- PdAs2 [C2/c], (001) surface, 13.3 Å film: DFT (LDA) mean NN distance 2.421 Å, z_max − z_min of the slab's atomic positions 11.62 Å, minimum distance between any two atoms 2.374 Å